{"compound": "tetragonal Ge₂SiN₄", "space_group": "I-42d, No. 122", "system": "-1.5% biaxial strain in the (100) plane", "method": "GGA-PBEsol", "E(ε) − E(0) [meV/atom]": 4.206, "average in-plane stress (tensile positive) [GPa]": -4.096}
{"compound": "rhombohedral PbSnPBi", "space_group": "R3m, No. 160", "method": "PW91", "density of electronic states g(E) within roughly 0.2 eV on either side of the Fermi level [states/eV per atom]": 0.413}
{"compound": "NiAs-type CrSb", "space_group": "P6₃/mmc, No. 194", "system": "at 15 GPa", "method": "GGA-PBEsol", "volumetric strain [%]": -11.50}
{"compound": "CsCl-type ScAl", "system": "-1.5% biaxial strain in the (001) plane", "method": "GGA-PBEsol", "mass density [g cm⁻³]": 3.215, "average nearest-neighbor distance [angstrom]": 2.891, "shortest Sc–X distance (X in the first shell) [angstrom]": 2.891, "largest Sc–ligand distance in the first coordination shell [angstrom]": 2.891, "strain perpendicular to the (001) plane [%]": 2.398}